First-principles data

Compound; Symmetry; System; Method; Remark; Result
L11 NiCu; R-3m; -1% biaxial strain in the (0001) plane; PET-OMat-S (machine-learned potential); -; "energy relative to the unstrained cell 2.751 meV/atom; mean in-plane stress, positive in tension -4.054 GPa"
BaHI; P4/nmm; +2.25% shear strain between [100] and [001]; HSE06; -; calculated band gap 3.82 eV
rhombohedral HfZrC₂; R3̄m; (0001) biaxial strain, ε = +2%; PBE; -; lowest optical phonon at the zone centre (negative if imaginary) 151.4 cm⁻¹
monoclinic SnGe₇Se₈; Cm; +2.4% (001) biaxial strain, out-of-plane dimension fixed; LDA; doubtful; electron effective mass 0.21 electron masses
hexagonal NaS; P6₃/mmc; starting prototype: NiAs; PET-OMat-S (machine-learned potential); -; energy relative to the P63/mmc structure 418.1 meV/atom
NaLaSn2O6; Fm-3m; -; mBJ; -; calculated band gap 2.92 eV
Ti₂Se₃S; -; atomically thin sheet; PBE; -; electron affinity 5.66 eV
tetragonal Sn₂HfRuO₆; I4/m; -; PBEsol; -; "density of states within about 0.2 eV of the Fermi level 0.365 states/eV per atom; spin polarisation near the Fermi level -59.20 %; largest spin moment on one atom 1.271 μB"
Co2RuPd2Si5; P4mm; -; PET-OMat-S (machine-learned potential); -; "elastic constant C11 246.6 GPa; elastic constant C12 136.0 GPa; elastic constant C13 155.4 GPa; elastic constant C33 218.3 GPa; elastic constant C44 -7.62 GPa"
orthorhombic Ta₂Nb₄AsP₅; Imm2; (001) biaxial strain, ε = +1.5%; PET-OMAD-S (machine-learned potential); -; "energy relative to the unstrained cell 7.346 meV/atom; mean in-plane stress, positive in tension 4.881 GPa"
WMoSe₃Te; -; atomically thin sheet; PBEsol; doubtful; ionization energy 5.33 eV
rhombohedral ZrTaGe₂; R3̄m; -; PBE; -; formation energy -0.34 eV per atom
orthorhombic Li₂PdSe₂; Immm; -; LDA; doubtful: the gap is so narrow that the bands may be inverted; electron effective mass 0.27 electron masses
tetragonal Li₂PdH₄; I4/mmm; (001) biaxial strain, ε = +3%; PBEsol; -; calculated band gap 1.24 eV
tetragonal Ru₂Co₅Ni; P4/mmm; using the Fe₂Co₅Ni cell parameters; PBEsol; -; magnetic moment 0.73 μB per atom
tetragonal Fe₄Ta₄Si₇; I4/mmm; -; PBE; -; formation energy -0.57 eV per atom
LuF3; P-3m1; at 8 GPa; PBE+D3; -; volume 13.1 Å³ per atom
BaCaTi2O6; Amm2; on the lattice of BaSrTi2O6; B3LYP; -; calculated smallest direct gap 3.894 eV
anhydrite (CaSO4); Cmcm; +0.8% uniaxial strain along [100]; r2SCAN; -; electron effective mass 0.52 electron masses
tetragonal Al₅Sb₃As₂; I4̄m2; -; HSE06+D3(BJ); -; calculated band gap 1.80 eV
orthorhombic W₃MoSe₈; Pmm2; uniaxially strained by +3.6% along [010], zero transverse strain; HSE06@PBE; -; calculated smallest direct gap 1.546 eV
InAl2Sb2As; Imm2; -; PBEsol; -; "density 4.685 g/cm³; mean distance to the nearest neighbour 2.612 Å; lattice constant a 4.325 Å; lattice constant b 4.352 Å; lattice constant c 18.35 Å; mean distance from the Sb site to its 4 nearest neighbours 2.690 Å"
Cs5Sr2As3; I4/mmm; +1.5% biaxial strain in the (100) plane, other dimensions held; PBE; -; "energy relative to the unstrained cell 1.831 meV/atom; mean in-plane stress, positive in tension 0.459 GPa"
rhombohedral Ga₂Al₃As₄Sb; R3m; -; PET-OMat-S (machine-learned potential); -; "shear modulus (Hill average) 35.51 GPa; Young's modulus (Hill average) 88.69 GPa; elastic constant C11 110.3 GPa; elastic constant C12 34.17 GPa; elastic constant C13 29.58 GPa; elastic constant C33 122.5 GPa"